α-quartz SiO2 [P3221], Zr on Si's site next to interstitial Li, net spin 1 μB at charge 0 and 0 μB at charge -1 by DFT-HSE06 → mass-weighted displacement ΔQ between charge states 0 and -1 10.55 amu^½ Å, largest shift in atomic position between the relaxed 0 and -1 charge states 1.58 Å
corundum (Al2O3), substitutional platinum impurity at the aluminum site, net magnetization 1 μB (q = -4), 0 μB (q = -5) by DFT-r2SCAN (remark: it has rearranged away from the named sites; one charge is never the lowest (negative U); the same atoms are lower as another defect; an unsure charge correction) → mass-weighted displacement ΔQ between charge states -4 and -5 7.58 amu^½ Å, largest shift in atomic position between the relaxed -4 and -5 charge states 0.96 Å